{"compound": "Ti3MoCo2", "space_group": "P4/mmm", "method": "GGA-PBEsol", "remark": "without LO-TO splitting", "highest phonon wavenumber at q = 0 (without LO–TO splitting) [cm⁻¹]": 328}
{"compound": "Bi2SSe2", "space_group": "R3m", "system": "ultrathin sheet, 2 layers", "method": "rVV10", "remark": "doubtful", "ionization potential (IP) [eV]": 6.32}
{"compound": "FePt2Ni", "space_group": "C2/m", "method": "HSE", "calculated E_g [eV]": 0.00}
{"compound": "RbScCr2O8", "space_group": "C2/m", "method": "HSE", "calculated largest spacing between adjacent energy levels near the Fermi level [eV]": 3.860, "calculated E_gap (HOMO-LUMO) [eV]": 3.860}